Computed values

* ordered Sn0.25Ge0.75 (R3m): RPBE (remark: doubtful: it includes the strain energy of another functional's geometry) ΔEf 0.07 eV atom⁻¹
* ordered WS1.25Se0.75 (Cm), freestanding sheet, 1 layer: HSE06@PBE (remark: doubtful) ionization energy 5.37 eV